crystal; case; theory; remark; stable charge state q at EF = EV (ZnO) [e]; lowest-energy charge state with the Fermi level at the ZnO CBM [e]
O vacancy with added 2 H near the interface of amorphous Al2O3 on ZnO(11-20); 0.5 angstroms inside the Al2O3 (amorphous) from interface 1; HISS; "one site in one model; shallow levels aren't counted; the passivant doesn't stay bonded at the defect"; 4; 2